First-principles data

hydroxylated anatase TiO2(001), with 4.7 terminal OH per nm², C atom (bonded to 3 H and N; 2.0 Å above the adsorbate-free surface's top heavy atom; one of 2 alike) of intact adsorbed HfCp(NMe2)3, coverage 0.78 per nm²
functional: r2SCAN ΔSCF on r2SCAN+rVV10 geometries
remark: not checked against measurements; the real surface's full reconstruction is left out; at best metastable, as a reacted form is lower
C 1s binding energy shift vs. C bound to 3 H and N in HfCp(NMe2)3 vapor: -0.47 eV
initial-state contribution to the C 1s core-level shift relative to C bonded to 3 H and N in gas-phase HfCp(NMe2)3: 0.57 eV
final-state contribution to the C 1s core-level shift relative to C bonded to 3 H and N in gas-phase HfCp(NMe2)3: -1.04 eV

hydroxylated monoclinic HfO$_{2}$(-111) with terminal and bridging OH densities of 2.3 and 2.3 nm⁻² respectively, band of the Hf-O stretch of OH bonded to two Hf (the lower in wavenumber of 2 such; one mode per cell) at the reacting site before the step O-HfCl3* + H2O → O-HfCl2(OH)* + HCl (earlier: HfCl4 binds at O-H and loses Cl as HCl), A$_{cell}$ = 1.3 nm²
functional: GGA-PBEsol
mean bond distance of the stretching bonds: 2.143 Å

CuI* dissociation step to Cu* + I* on θ-phase CuAl$_{2}$(001), Al termination, 21.9 Cu per nm² precoverage, lateral cell area: 1.46 nm²
functional: rev-vdW-DF2
remark: this method puts whole depositions too far uphill; the surface itself rearranges; the layer rearranges into a lower form than its reference; an adsorbed state may be short-lived; it may split as it lands; the layer has a lower arrangement that the search missed; the layer is metastable; the products may have a lower form, or attract
ΔE of reaction with adsorbates at infinite separation: 0.78 eV

oxidative addition Ni(CO)$_{3}$(g) + H$_{2}$S(g) → NiH(SH)(CO)$_{3}$(g)
functional: CCSD(T)//ωB97X-D3(BJ)
remark: the same calculation in ωB97M-V missed its lab check on transition metals' reaction enthalpies; a large T1 diagnostic; a species has a lower, rearranged form
heat of reaction ΔH at 298 K: 29.8 kJ mol⁻¹

β-Si$_{3}$N$_{4}$(0001) surface terminated with 6.0 NH$_{2}$ and 6.0 NH per nm², band of the scissor of CH2 bonded to two C (2 modes per cell) at the reacting site after the step Ru(chd)(CO)3 → Ru(chd)(CO)2* + CO (chd = 1,3-cyclohexadiene), A$_{cell}$ = 1.5 nm²
functional: rev-vdW-DF2
remark: such values missed their lab check in r2SCAN+rVV10; the product may have lower forms
harmonic vibrational frequency (intensity-weighted average): 1458 cm^-1

initially bare InP(110), after adsorbing 5.4 Br per nm², removal of one surface atom as InBr3(g), 1.47 nm² cell
functional: HSE06//r2SCAN+rVV10
remark: not checked against measurements; a rebuilt layer, which a real surface needn't reach; an upper bound
removal energy of the most easily removed site found, with surface species providing any ligands: 2.37 eV

gaseous VF5, name: vanadium pentafluoride
functional: G0W0@ωB97X-D3(BJ)//ωB97X-D3(BJ)
remark: not checked against measurements
vertical ionization energy from occupied level 1 (counted from the HOMO, degenerate levels as one): 15.1 eV
vertical ionization energy from occupied level 2 (counted from the HOMO, degenerate levels as one): 15.4 eV
vertical ionization energy from occupied level 3 (counted from the HOMO, degenerate levels as one): 16.3 eV
vertical ionization energy from occupied level 4 (counted from the HOMO, degenerate levels as one): 16.9 eV
vertical ionization energy from occupied level 5 (counted from the HOMO, degenerate levels as one): 17.5 eV
vertical ionization energy from occupied level 6 (counted from the HOMO, degenerate levels as one): 18.1 eV

α-quartz SiO$_{2}$, complex formed by S incorporated on the O sublattice and Zr incorporated on the Si sublattice (SO–ZrSi), spin magnetic moments of 1 and 0 μB in charge states +3 and +2, respectively, metastable in charge state +2
functional: r²SCAN
remark: it has rearranged away from the named sites; an unsure charge correction; this method missed its lab check
E(+3/+2) - E$_{VBM}$: 0.26 eV
E$_{CBM}$ - E(+3/+2): 6.35 eV

Si(100)-(2×1), with one OH and one H on each dimer, and every OH on the same side of the row, those unreacted Si-H bonds that were held in place (2 per cell) around the step O-H* + MoO2Cl2 → O-MoO2Cl* + HCl, 1.2 nm² cell
functional: finite-field PBEsol
remark: not checked against measurements; the product may have lower forms; each bond is taken as a local mode
total integrated IR intensity of their stretching bands after the step (out-of-plane polarization): 16 km/mol

Mo$_{3}$Si(110) surface reaction HCO* → CH* + O* (Si-terminated slab, 17.7 at./nm² of preadsorbed Si), lateral cell area: 1.35 nm²
functional: optB88-vdW//rev-vdW-DF2
remark: not checked against measurements; the surface itself rearranges; an adsorbed state may be short-lived; the search may have missed a lower arrangement of the layer
ΔE of reaction with adsorbates at infinite separation: -1.87 eV

ScAl (Pm-3m), free-standing 1.36 nm diameter [110] nanowire, 36 atoms per repeat, as Al18Sc18
functional: r²SCAN
remark: magnetic here, unlike the bulk, perhaps spuriously; functionals differ widely on its moments
g(E$_{F}$), electronic density of states per atom at the Fermi level: 0.348 states/(eV atom)

rhombohedral LaAlO3 (R-3c), N on O's site next to a vacancy of La, in its lowest form at each charge
functional: DD-r2SCAN
remark: its two charges lie on unlike sites or axes; not checked against measurements
E(+1/-3) - E$_{VBM}$: 2.38 eV